First-principles data

Crystal & Space group & Method & Remark & Static dielectric constant & expt. \\
\hline
GeSe2 & #152 & PBEsol & doubtful & 16.7 & - \\
LuYO3 & Cm & PBEsol & - & 21.7 & - \\
ilmenite-type LiTaO3 & - & PBEsol & - & 20.0 & LiTaO3 (R3c): static permittivity 44 (single crystal, SAW substrate) \\
Mg3Zn2CdTe6 & Cm & PBEsol & - & 9.8 & - \\
Zr2TiSiO8 & #119 & PBE & - & 18.6 & - \\
KYO2 & R-3m & PBEsol & - & 14.1 & - \\
InAl2P2As & #44 & PBEsol & doubtful & 12.1 & - \\
ScInO3 & R32 & PBEsol & - & 16.4 & - \\
wolframite InTaO4 & #13 & PBEsol & - & 18.1 & - \\
cadmium titanium oxide CdTiO3 & #161 & PBEsol & - & 41.7 & CdTiO3 (phase not stated): static permittivity 200 (293 K) \\
In2Ga3BAl2P8 & #6 & PBEsol & doubtful & 13.2 & - \\
sodium molybdenum tungsten oxide Na4MoWO8 & #216 & r2SCAN & - & 5.8 & - \\